KZr5N6 (space group P-6m2) | r²SCAN | net magnetic moment: 0.00 μB per atom
LiMgSb (space group #129) | r²SCAN+rVV10 | net magnetic moment: 0.00 μB per atom
YbPt₂AuB (space group #99) | r²SCAN (remark: the magnetic order is undecided) | net magnetic moment: 0.00 μB per atom
NaCl-type NdO | r²SCAN+rVV10 | volume: 15.7 Å³ per atom
Ba₄SrFeTa₂O₁₂ (space group #12) | r²SCAN+U | formation energy: -3.04 eV per atom
Mg₅Al₆O₁₄ (space group #2), temperature: 300 | r²SCAN | lattice thermal conductivity in its best direction at 300 K by the Boltzmann equation in r2SCAN: 12.88 W/(m K) | mean lattice thermal conductivity with one isotope of each element at 300 K by the Boltzmann equation in r2SCAN: 11.82 W/(m K) | share of the heat-carrying phonons' scattering that is by four-phonon collisions at 300 K by the Boltzmann equation in r2SCAN: 3.9 % | free path beyond which half of the heat is carried at 300 K by the Boltzmann equation in r2SCAN: 56.2 nm | lattice thermal conductivity along a at 300 K by the Boltzmann equation in r2SCAN: 11.22 W/(m K) | lattice thermal conductivity along b at 300 K by the Boltzmann equation in r2SCAN: 12.83 W/(m K)
LaOs2B2 (space group Fddd) | r²SCAN | shear modulus: 67 GPa | Young's modulus: 180 GPa
Sn5TeS4 (space group Cmc21) | HSE06 | calculated least direct gap: 1.66 eV
Au₂Si (space group #225) | r²SCAN | net magnetic moment: 0.00 μB per atom
(110)-oriented ordered Ge₀.₂Si₀.₈C surface (space group #82) | r²SCAN (remark: may be polar) | surface energy: 3.42 J/m²
CuPt-ordered In₀.₅Ga₀.₅As | r²SCAN+rVV10 | formation energy: -0.37 eV per atom
HfMnCo₂ (space group #225) | r²SCAN | largest atomic moment: 3.48 μB | magnetisation: 1.09 T | size of the spin polarisation at Fermi level: 65 % | lead of parallel spins over the best other order: 149 meV per magnetic atom